{"compound": "cyclo[CH2CH2CH2CHCH] adsorbed on Al/Sc-terminated Al3Sc(111)", "method": "r²SCAN+rVV10//rev-vdW-DF2", "remark": "the same calculation in rev-vdW-DF2 missed its lab check", "surface binding energy of the adsorbate, E_b (negative if bound) [eV]": -0.96, "E_form using CH₄ gas and H₂ gas as references [eV]": 4.46}
{"compound": "Si(nPr)Cl3 adsorbed on hydroxylated monoclinic ZrO2(-111), with 4.5 bridging OH per nm²", "system": "0.75 intact molecules per nm²", "method": "ωB97M-V//r²SCAN+rVV10", "remark": "not checked against measurements; partly dissociated, with a bond stretched by over 18%; at best metastable, as a reacted form is lower in r2SCAN+rVV10; a bond of the surface opens", "adsorption energy, negative when adsorption is favourable [eV]": -2.20}
{"compound": "H2O2 adsorbed on α-cristobalite SiO2(101) with 2.4 OSiMe3 and 2.4 OH per nm²", "system": "coverage 0.61 per nm², intact", "method": "HSE06-D3//r²SCAN+rVV10", "remark": "not checked against measurements; one of several forms of this termination; at best metastable, as a reacted form is lower in r2SCAN+rVV10", "adsorption energy, negative when adsorption is favourable [eV]": -0.74}
{"compound": "MoF₆ on (110)-oriented tetragonal MoSi₂ with a mixed Mo/Si terminating layer", "method": "r²SCAN+rVV10//rev-vdW-DF2", "remark": "the same calculation in rev-vdW-DF2 missed its lab check", "surface binding energy of the adsorbate, E_b (negative if bound) [eV]": -2.55, "formation energy E_f with respect to solid molybdenum and gaseous HF and H₂ [eV]": -4.09}
{"compound": "InMe3 adsorbed on bare bixbyite Y2O3(111)", "system": "0.52 intact molecules per nm²", "method": "rev-vdW-DF2//r²SCAN+rVV10", "remark": "not checked against measurements", "adsorption energy, negative when adsorption is favourable [eV]": -1.74}
{"compound": "AlH₂Cl adsorbed on the Ir (111) facet", "method": "rev-vdW-DF2", "remark": "this method missed its lab check; a bond is so stretched that an adsorbate may be little more than its pieces", "surface binding energy of the adsorbate, E_b (negative if bound) [eV]": -4.12, "formation energy E_f with respect to solid aluminum and gaseous HCl and H₂ [eV]": -4.31}
{"compound": "CF₄ on Si(111) whose top Si atoms each carry one CH₃", "system": "0.87 intact molecules per nm²", "method": "HSE06-D3//r²SCAN+rVV10", "remark": "not checked against measurements", "adsorption energy, negative when adsorption is favourable [eV]": -0.11}
{"compound": "SiMe4 adsorbed on a free monolayer of MoS2", "system": "0.72 intact molecules per nm²", "method": "ωB97M-V//r²SCAN+rVV10", "remark": "not checked against measurements", "adsorption energy, negative when adsorption is favourable [eV]": -0.43}
{"compound": "MoF5 adsorbed on Mo(110) precovered with 7.1 F per nm²", "system": "1.12 nm² cell", "method": "r²SCAN+rVV10//rev-vdW-DF2", "remark": "the same calculation in rev-vdW-DF2 missed its lab check on clean surfaces; the layer rearranges into a higher form than its reference, and a lower one may exist; it may split as it lands", "surface binding energy of the adsorbate, E_b (negative if bound) [eV]": -4.13}
{"compound": "CH₂ adsorbed on the clean Ru(0001) surface", "system": "0.99 intact molecules per nm²", "method": "r²SCAN+rVV10", "remark": "this method missed its lab check", "adsorption energy, negative when adsorption is favourable [eV]": -4.60}
{"compound": "SiCl₄ adsorbed on 4H-SiC(0001) with monolayer OH termination of the top Si atoms", "system": "1.02 intact molecules per nm²", "method": "RPA+rSE@PBEsol//r²SCAN+rVV10", "remark": "not checked against measurements; an idealized termination", "adsorption energy, negative when adsorption is favourable [eV]": -0.33}
{"compound": "CF4 adsorbed on bare GaN(10-10)", "system": "coverage 1.01 per nm², intact", "method": "RPBE-D3//r²SCAN+rVV10", "remark": "not checked against measurements", "adsorption energy, negative when adsorption is favourable [eV]": -0.15}
{"compound": "CH3C(CH3)O adsorbed on Al-terminated γ-TiAl(110)", "method": "r²SCAN+rVV10//rev-vdW-DF2", "remark": "the same calculation in rev-vdW-DF2 missed its lab check; the slab's lower magnetic state isn't used", "surface binding energy of the adsorbate, E_b (negative if bound) [eV]": -1.60, "formation energy taking CH₄(g), H₂O(g) and H₂(g) as reference states [eV]": 1.63}
{"compound": "SiH3(NEt2) adsorbed on TiN(111), with a full layer of NH in the places of the next N", "system": "1.08 intact molecules per nm²", "method": "r²SCAN+rVV10", "remark": "not checked against measurements; an idealized termination", "adsorption energy, negative when adsorption is favourable [eV]": -0.59}
{"compound": "Cr(acac)3 adsorbed on hydroxylated α-Al2O3(0001), with 15.3 bridging OH per nm²", "system": "coverage 0.73 per nm², intact", "method": "rev-vdW-DF2//r²SCAN+rVV10", "remark": "not checked against measurements", "adsorption energy, negative when adsorption is favourable [eV]": -0.82}
{"compound": "hexafluoroacetylacetone (enol) adsorbed on Ge(100)-(2×1), with one H on each dimer atom", "system": "0.78 intact molecules per nm²", "method": "r²SCAN+rVV10", "remark": "not checked against measurements", "adsorption energy, negative when adsorption is favourable [eV]": -0.41}
{"compound": "Hf(NEtMe)4 adsorbed on Si0.5Ge0.5(100)-(2×1), with one Cl on each dimer atom", "system": "0.41 intact molecules per nm²", "method": "rev-vdW-DF2//r²SCAN+rVV10", "remark": "not checked against measurements; the gap nearly closes, so it's sensitive to the cell and method; one random arrangement of the alloy", "adsorption energy, negative when adsorption is favourable [eV]": -0.61}
{"compound": "tBuNH2 adsorbed on bare anatase TiO2(101)", "system": "coverage 0.86 per nm², intact", "method": "ωB97M-V//r²SCAN+rVV10", "adsorption energy, negative when adsorption is favourable [eV]": -1.59}
{"compound": "TiCl4 adsorbed on bare hexagonal La2O3(0001)", "system": "coverage 0.83 per nm², intact", "method": "HSE06-D3//r²SCAN+rVV10", "remark": "not checked against measurements", "adsorption energy, negative when adsorption is favourable [eV]": -3.36}
{"compound": "SiBr₄ on Si-terminated TaSi₂(10-12)", "method": "RPBE//rev-vdW-DF2", "remark": "the same calculation in rev-vdW-DF2 missed its lab check", "surface binding energy of the adsorbate, E_b (negative if bound) [eV]": 0.27, "formation energy taking HBr(g), SiH₄(g) and H₂(g) as reference states [eV]": -2.36}
{"compound": "MeCHO adsorbed on diamond(100)-(2×1), with one H on each dimer atom", "system": "0.99 intact molecules per nm²", "method": "RPBE-D3//r²SCAN+rVV10", "remark": "not checked against measurements", "adsorption energy, negative when adsorption is favourable [eV]": -0.24}
{"compound": "SiCl4 adsorbed on amorphous Si3N4 with 4.3 NH2 and 4.3 NH per nm²", "system": "coverage 0.86 per nm², intact", "method": "RPA+rSE@PBEsol//r²SCAN+rVV10", "remark": "not checked against measurements; one small patch, and a learned potential made the glass; the surface is metastable, as it has a lower form; a bond of the surface opens", "adsorption energy, negative when adsorption is favourable [eV]": -0.89}
{"compound": "SiH₂Cl₂ on Si-terminated NbSi₂(10-12)", "method": "r²SCAN+rVV10//rev-vdW-DF2", "remark": "the same calculation in rev-vdW-DF2 missed its lab check; some starts fell apart, so it may be short-lived", "surface binding energy of the adsorbate, E_b (negative if bound) [eV]": -0.94, "formation energy taking HCl(g), SiH₄(g) and H₂(g) as reference states [eV]": -2.60}
{"compound": "AsH3 adsorbed on hydroxylated monoclinic HfO2(-111), with 2.3 terminal OH and 2.3 bridging OH per nm²", "system": "coverage 0.76 per nm², intact", "method": "RPBE-D3//r²SCAN+rVV10", "remark": "not checked against measurements", "adsorption energy, negative when adsorption is favourable [eV]": -0.59}